the reaction Rh(EtCp)(chd)* + O* → Rh(cyclo[C(CHCH3)CHCHCHCH])(chd)* + OH* on Rh(211) precovered with 7.9 O per nm², 1.78 nm² cell, chd: 1,3-cyclohexadiene / RPBE//rev-vdW-DF2 (remark: the layer rearranges into a higher form than its reference, and a lower one may exist; an adsorbate's ring lies on the surface, and has nearly left its metal) / activation barrier from the separately adsorbed reactants 1.00 eV
the reaction Mo(CH2CHCH2)Cp(CO)2* + O* → Mo(cyclo[CCHCHCHCH])(CH2CHCH2)(CO)2* + OH* on Mo(110) precovered with 4.6 O per nm², 1.75 nm² cell / RPBE//rev-vdW-DF2 (remark: the barrier may be too high, as the path starts above the reactants' lowest state) / activation barrier from the separately adsorbed reactants 2.62 eV